We ran r²SCAN on rhombohedral Zr3Hf2Ge5 [R-3m, #166] and found that its net magnetization is 0.00 μB per atom.